Calculated properties

[DFT-PBEsol] tetragonal SnSi11 [P-4m2], neutral V_Si (site 5 of 6), 24-atom supercell, Sn-rich conditions: energy of formation = 3.10 eV
[SevenNet-0 (machine-learned potential)] orthorhombic PdAuSn8 [C222] (remark: without LO-TO splitting): highest optical phonon frequency at Γ = 125 1/cm
[PET-OMat-S+D3(BJ) (machine-learned potential)] NiCu2 [Fm-3m], Co substituting for Ni, 1 in 8: substitution energy = 0.73 eV
[DFT-PBE] Ga3TeSe2, ultrathin sheet: enthalpy of mixing from the two-dimensional end members GaTe and GaSe of the same structure type = 8.094 meV per atom
[DFT (r2SCAN)] cristobalite-type BPO4 [I-4], neutral B vacancy, 30-atom cell, from the pure elements: energy of formation = 11.93 eV
[DFT-PBEsol] rhombohedral Ga2NP [R3m], neutral V_Ga (next to 3 N and 1 P), simulation box of 28 atoms: density of states within about 0.4 eV of the Fermi energy = 0.226 states/eV per atom
[DFT-PBEsol] SnGeSeTe [Cm], (010) surface, 6.3 Å film: ionization energy = 4.64 eV
[optB88-vdW] trigonal CSi3 [P3m1]: cell volume per atom = 15.3 A^3/atom
[SevenNet-l3i5+D3(BJ) (machine-learned potential)] ScSbSe2Te [R3m]: compression modulus = 38 GPa
[DFT-PBE] ScGaF6 [R-3]: E_form = -3.28 eV per atom
[r2SCAN+rVV10] rhombohedral MoSTe [R3m], ultrathin sheet, 1-layer slab (remark: doubtful): ionization energy = 6.06 eV
[DFT-PBEsol] c-BN, (110) slab, film thickness 6.4 Å: conduction band minimum below the vacuum level = 4.45 eV; vs measured: BN (cubic, F-43m): electron affinity = -0.3 eV